First-principles data

## 6-coordinate surface site on α-AlF3(01-12), reaction Al* + PEt3(g) → Al(PEt3)* at a top Al atom (originally bonded to 6 F), A = 1.92 nm² per surface cell
ωB97M-V//r²SCAN+rVV10 results
remark: not checked against measurements; a state may be metastable
reaction energy of ligand uptake: -1.92 eV

## bare (-111) surface of monoclinic ZrO2, reaction Zr(tfac)* + Htfac(g) → Zr(tfac)2* + H* (on O) (tfac = trifluoroacetylacetonate) at a top Zr atom (originally bonded to 6 O), A = 1.33 nm² per surface cell
RPBE//r²SCAN+rVV10 results
remark: not checked against measurements; a state may be metastable
reaction energy of ligand uptake: -0.19 eV